First-principles data

* hydrogen-terminated Ge(111) surface, neutral Se atom on Ge's site, cell cross-section 1.25 nm² parallel to the surface: r2SCAN+rVV10 (remark: includes a rearrangement of the surface) mean length of the Se atom's bonds to the host (in the second atomic layer) 2.48 Å, mean length of the Se atom's bonds to the host (in the third atomic layer) 2.64 Å